Within PET-OMat-S (machine-learned potential), InGaO₃ [R3c, No. 161] is found to have a mixing enthalpy with respect to R3̄c In₂O₃ and R3̄c Ga₂O₃ of 23.82 meV/atom.